calcium silver copper silicide CaAgCuSi₂ [I-4m2] by PET-MAD-S 1.6 (machine-learned potential) → isotropic shear modulus μ (Hill approximation) 46.06 GPa, isotropic Young's modulus in the Voigt–Reuss–Hill (VRH) scheme 116.9 GPa, single-crystal elastic constant C11 139.8 GPa, single-crystal elastic constant C12 39.02 GPa, single-crystal elastic constant C13 64.11 GPa, single-crystal elastic constant C33 151.0 GPa
RbLaPbF6 [P3] by SevenNet-0 (machine-learned potential) → isotropic shear modulus μ (Hill approximation) 20.75 GPa, isotropic Young's modulus in the Voigt–Reuss–Hill (VRH) scheme 54.52 GPa, single-crystal elastic constant C11 77.71 GPa, single-crystal elastic constant C12 37.25 GPa, single-crystal elastic constant C13 31.88 GPa, single-crystal elastic constant C33 82.01 GPa
Pb₂MgSSe₂ [Imm2] by SevenNet-l3i5 (machine-learned potential) → isotropic shear modulus μ (Hill approximation) 17.09 GPa, isotropic Young's modulus in the Voigt–Reuss–Hill (VRH) scheme 46.33 GPa, ν (Hill average) 0.355, longitudinal wave velocity of the polycrystalline aggregate 3.372 km s⁻¹, polycrystalline transverse sound velocity 1.598 km s⁻¹, Debye temperature Θ_D from the average sound velocity 180.7 K
ordered Cs₀.₅K₀.₅CdCl₂Br [I4/mmm] by B3LYP → isotropic shear modulus μ (Hill approximation) 12.47 GPa, isotropic Young's modulus in the Voigt–Reuss–Hill (VRH) scheme 32.61 GPa, maximum phonon frequency at Γ (simulation cell) 248.2 cm⁻¹, ν (Hill average) 0.307, longitudinal wave velocity of the polycrystalline aggregate 3.520 km s⁻¹, polycrystalline transverse sound velocity 1.857 km s⁻¹